First-principles data

Within an independent-particle absorption spectrum (r2SCAN, shifted to HSE06's gap), SrCa3Cu4N4 [P-4m2] (gap: HSE06, wavelength: 589, thickness: 500) is found to have a calculated height of the onset of absorption above the band gap of 0.09 eV, a refractive index at 589 nm of 3.12 and a birefringence at 589 nm of 0.420.
Within an independent-particle absorption spectrum (r2SCAN+rVV10, shifted to HSE06's gap), AlCuF6 [No. 148] (gap: HSE06, wavelength: 589, thickness: 500) is found to have a calculated height of the onset of absorption above the band gap of 0.06 eV, a refractive index at 589 nm of 1.72 and a birefringence at 589 nm of 0.027.
Within an independent-particle absorption spectrum (r2SCAN, shifted to G0W0's gap), scandium orthoaluminate perovskite [No. 62] (gap: G0W0, wavelength: 193, thickness: 500) is found to have a calculated height of the onset of absorption above the band gap of 0.31 eV, a refractive index at 193 nm of 2.16 and a birefringence at 193 nm of 0.080.
Within an independent-particle absorption spectrum (r2SCAN, shifted to HSE06's gap), TiThO4 [No. 88] (gap: HSE06, wavelength: 589, thickness: 500) is found to have a calculated height of the onset of absorption above the band gap of 0.11 eV, a refractive index at 589 nm of 2.15 and a birefringence at 589 nm of 0.075.